Computed values

| Compound | Symmetry | System | Method | Remark | Result |
|---|---|---|---|---|---|
| BrF₆HgP | P1, triclinic | atomically thin sheet, 1-layer-thick film | PBEsol+D3 | - | electron effective mass m* 0.54 mₑ |
| Cr₄VW₃(110) surface | P4/mmm, tetragonal | slab thickness = 10.5 Å | r2SCAN | - | mean nearest-neighbour distance 2.515 Å; film thickness measured between the outermost atomic centers 8.433 Å; closest atom–atom distance 2.443 Å |
| CrPd9Ag2 | P4/mmm | Mo substituting for Cr, 1 in 4 | r2SCAN | not the ground state | DOS within ~0.4 eV of EF 0.972 states/eV per atom; spin polarization P close to the Fermi level 15.89 %; highest spin moment of any atom 3.330 Bohr magnetons |
| S₂Se₂SnZr | P-3m1, trigonal | Hf_{Sn}, 1 out of 4 | r²SCAN+rVV10 | doubtful: it includes the strain energy of another functional's geometry | substitution energy E_sub -3.33 eV |
| Cd₅HgTe₆(100) surface | C2, monoclinic | slab thickness = 6.9 Å | PBEsol | - | IP 5.11 eV |
| Mn2AlGaGe2 | Imma | - | HSE06 | - | total magnetic moment per atom 1.24 μB per atom |
| InSSc₂(11-20) surface | R-3m, rhombohedral | slab thickness = 3.5 Å | r²SCAN+D3(BJ) | - | workfunction 3.54 eV |
| NbRh4Al5 | P4/mmm | - | r²SCAN+D3(BJ) | - | DOS within ~0.2 eV of EF 0.290 states/eV per atom |
| CaCu₄In₈ | C2/m, monoclinic | neutral Ca_{In} (10-fold site), simulation box of 26 atoms | r2SCAN | - | mean radial displacement of the defect's first coordination shell (positive outward) 0.049 Å; maximum host-atom displacement 0.211 Å |
| ordered Ge₀.₂₅Si₀.₇₅ | Pmmn, orthorhombic | neutral V_{Si} (next to 1 Ge and 3 Si), supercell of 32 atoms, under silicon-rich conditions | PET-MAD-S 1.6 (machine-learned potential) | - | defect formation energy 3.80 eV |
| In7GaAs5Sb3 | Pm | - | B1WC | - | theoretical gap between the highest occupied and lowest unoccupied levels 0.000 eV |
| CuRuZn₂ | R-3m, rhombohedral | - | PBEsol | doubtful | DOS within ~0.2 eV of EF 0.481 states/eV per atom |
| Ca2Cd2P3 | C2/m | - | HSE06 | - | theoretical band gap 1.28 eV |
| Nb₂ScTa₆ | Immm, orthorhombic | - | r²SCAN-L | doubtful: it includes the strain energy of another functional's geometry | ΔH_mix relative to ScNb₈ (I4/mmm) and ScTa₈ (I4/mmm) 5.325 meV per atom |
| As₂BaIrNi(100) surface | I-4m2, tetragonal | slab thickness = 6.0 Å | rev-vdW-DF2 | - | DOS within ~0.2 eV of EF 0.344 states/eV per atom |
| HgS₃Zn₂ | P3m1, trigonal | - | Stillinger-Weber (force field) | - | volume 21.5 A^3/atom |